First-principles data

Crystal, Method, Remark, Rate per path of descending the step by exchange (25 °C) [s⁻¹], Rate per path of descending the step by exchange (100 °C) [s⁻¹], Rate per path of descending the step by exchange (250 °C) [s⁻¹], Rate per path of descending the step by exchange (400 °C) [s⁻¹]
a single Au adatom at a B step (with a triangular microfacet) of Cu(111), transition-state theory on PBEsol with r²SCAN+rVV10's prefactor, "the same calculation in r2SCAN+rVV10 missed its lab check on barriers; the prefactor is assumed, and may be tenfold off", 3.6e+08, 1.8e+09, 1.2e+10, 3.2e+10